InGaZnO4 (amorphous, low density, 4.75 g/cm³), O atom (bonded to 1 Ga and 2 Zn at 1.77 to 1.90 Å), melt-quench model no. 3, without defects by r2SCAN with semicore states (remark: such values missed their lab check; a learned potential made the glass) => C_Q(¹⁷O) 4.75 MHz